formula	space group	theory	remark	result
Y4Ru3Pd	P4/mmm	DFT-r2SCAN	-	lightness (L*) 73; CIELAB a* 6; b* (CIELAB color) 4; chroma (C*ab) 7
SmB2C2	P4/mbm	DFT-r2SCAN	-	ρλ product along the least favorable axis 15.3 ×10⁻¹⁶ Ω m²
CaNiRh2B	P4/mmm	DFT-r2SCAN	-	average partial charge on calcium by Bader partitioning 1.32 e; average partial charge on nickel by Bader partitioning -0.06 e; average partial charge on rhodium by Bader partitioning -0.52 e; average partial charge on boron by Bader partitioning -0.23 e
V3WRu2	P4/mmm	DFT-r2SCAN	-	mean interband ε″ (800–2500 nm) 65
Sr2MgCu	Amm2	DFT-r2SCAN	-	volume-normalized absorption cross section of a small nanosphere in water (400–700 nm) 52 μm²/μm³; volume-normalized absorption cross section of a small nanosphere in water (700–1350 nm) 5.2 μm²/μm³
FeCo3Al4	P4/mmm	DFT-r2SCAN	-	unscreened free-carrier plasma energy ħω_p 3.33 eV; unscreened plasma energy (minimum over polarisation directions) 3.24 eV; first (lowest) plasmon energy 20.18 eV; total solar absorptance of an opaque surface 48 %; T_lum (film thickness 10 nm) 27 %; width of the hyperbolic region 0.00 eV
NaCl-type PrO	-	DFT-r2SCAN	-	interband ε2 at 3 eV 1.2; interband ε2 at 5 eV 0.35
angelellite (Fe4O3(AsO4)2)	-	r²SCAN+U	-	Vzz at the As nucleus -1.91 ×10²¹ V/m²; EFG asymmetry parameter η at the As site 0.17; As quadrupolar coupling constant CQ (absolute value) 14.4 MHz; highest nuclear quadrupole resonance frequency of arsenic 7.22 MHz
Rb2Mn(SO4)2·6H2O	P2_1/c	r²SCAN+U	-	H–O nearest-neighbor distance 0.98 Å; S–O nearest-neighbor distance 1.48 Å; Mn–O nearest-neighbor distance 2.14 Å; Rb–O nearest-neighbor distance 2.87 Å
Sc2OSe2	C2/m	DFT-r2SCAN	-	electronic band gap at the r2SCAN level without SOC 1.41 eV
Rb3Dy3NpS8	R-3m	r²SCAN+rVV10	4f levels left out	energy above the hull (EAH) 4 meV per atom; ρ_calc 4.79 g/cm³; total moment (4f moments not included) 0.00 μB per formula unit; formation energy E_f calculated with spin–orbit coupling (SOC) -2.114 eV/atom
Y5Sc4Ga4	I4/m	DFT-r2SCAN	-	total magnetic moment per atom 0.01 Bohr magnetons per atom
FePt5Ga2	Cmmm	DFT-r2SCAN	-	rigidity modulus 78.6 GPa; E 211 GPa; Poisson's ratio (μ) 0.34; ρ_calc 16.5 g/cm³; bulk modulus 221 GPa; universal anisotropy index A^U 0.41
K3BS3	P2_1/c	r²SCAN+rVV10	-	formation energy per atom -1.24 eV/atom
FePdPt	C2/c	DFT-r2SCAN	-	average partial charge on iron by Bader partitioning 0.83 e; average partial charge on palladium by Bader partitioning -0.24 e; average partial charge on platinum by Bader partitioning -0.59 e
Ce2PbH2	I4/mmm	DFT-r2SCAN	-	R(450 nm) 51 %; R(550 nm) 49 %; R(633 nm) 47 %; R(650 nm) 47 %
Ba2Cu3As4	Ibam	DFT-r2SCAN	-	interband ε2 at 3 eV 11; interband ε2 at 5 eV 8.7
Ta2Nb5Ru	Pbam	DFT-r2SCAN	-	unscreened free-carrier plasma energy ħω_p 6.42 eV; unscreened plasma energy (minimum over polarisation directions) 5.24 eV; first (lowest) plasmon energy 11.00 eV; quasi-static Q_LSPR (−ε1/ε2) at 633 nm 0.17; total solar absorptance of an opaque surface 32 %; T_lum (film thickness 10 nm) 18 %
KCuZrF7	Cmcm	r²SCAN shifted to the HSE06 gap	-	refractive index in the long-wavelength limit 1.50; ion-clamped dielectric constant 2.25; real refractive index (589 nm) 1.51; optical birefringence (λ → ∞) 0.029; birefringence at a wavelength of 589 nm 0.033; Abbe number 76
Pd4Pt15Ag	P4/mmm	DFT-r2SCAN	-	average Bader volume per Pd atom 13.5 Å³; average Bader volume per Pt atom 15.9 Å³; average Bader volume per Ag atom 13.2 Å³
HgIn2ZrBr6	R3	r²SCAN+rVV10	-	formation energy per atom -1.03 eV/atom
FeSnF4	C2/c	r²SCAN+U	-	VB1–VB2 splitting in the spin channel of the VBM 0.00 eV
Sc2ZnSe	Cmcm	DFT-r2SCAN	-	elastic tensor component C44 47.5 GPa; elastic tensor component C55 86.5 GPa; elastic tensor component C66 48.9 GPa
C15H12Cl2O2	P-1	r²SCAN+rVV10	-	hole effective mass mh* at 4° from [010] 1.4 m_0; hole effective mass at 17 degrees from the direction perpendicular to the ab plane 2.4 m_0; effective mass of holes at 22° to the bc-plane normal 36 m_0